{"compound": "tetragonal SrCuO₂", "system": "silicon-on-copper substitution, site fraction 1/8", "method": "r2SCAN", "substitution energy [eV]": -5.2}
{"compound": "Ca-Mg-Pt-Al compound Ca₂MgPt₄Al₃", "space_group": "P4̄m2, tetragonal", "system": "cadmium-on-magnesium substitution, site fraction 1/4", "method": "r2SCAN", "substitution energy [eV]": 0.8}
{"compound": "Ca2Al2Se5", "space_group": "P-3m1", "system": "In substituting for Al, 1 in 8", "method": "PET-OMat-S+D3(BJ) (machine-learned potential)", "substitution energy [eV]": 0.6}
{"compound": "Zr₄Ta₂C₅ (zirconium tantalum carbide)", "space_group": "C2/m, monoclinic", "system": "germanium-on-carbon substitution (site 2 of 3), site fraction 1/15", "method": "r2SCAN", "substitution energy [eV]": 3.1}
{"compound": "ordered In₀.₅Al₀.₅N", "space_group": "Pmm2, orthorhombic", "system": "silicon-on-indium substitution (site 1 of 2), site fraction 1/12", "method": "AM05", "remark": "doubtful: it includes the strain energy of another functional's geometry", "substitution energy [eV]": -2.4}
{"compound": "Sb₂STe₂", "space_group": "R3̄m, rhombohedral", "system": "arsenic-on-antimony substitution, site fraction 1/14", "method": "MACE-MPA-0+D3(BJ) (machine-learned potential)", "substitution energy [eV]": 0.5}
{"compound": "W₂Mo₂S₅Te₃", "space_group": "P3m1, trigonal", "system": "arsenic-on-tellurium substitution (site 3 of 3), site fraction 1/9", "method": "SevenNet-l3i5+D3(BJ) (machine-learned potential)", "substitution energy [eV]": -0.2}
{"compound": "B₃Si", "space_group": "Imma, orthorhombic", "system": "iron-on-silicon substitution (site 1 of 2), site fraction 1/8", "method": "MACE-MPA-0 (machine-learned potential)", "substitution energy [eV]": 1.3}